First-principles data

PET-MAD-S 1.6 (machine-learned potential) gives NbPdZn2 [P4/mmm] (remark: without LO-TO splitting) a highest Γ-point phonon frequency of 221 cm⁻¹.
MEAM (force field) gives MnFe7 [I4/mmm] (remark: without LO-TO splitting) a highest Γ-point phonon frequency of 280 cm⁻¹.